First-principles data

| crystal | space group | case | theory | result |
|---|---|---|---|---|
| strontium iridium silicide (SrIrSi) | #198 | substitutional As impurity at the Si site (AsSi), 1-in-8 replacement | r²SCAN | density of states within about 0.4 eV of the Fermi level 0.529 states/eV per atom |
| CuClI | #12 | - | rev-vdW-DF2 | volume 26 Å³/atom |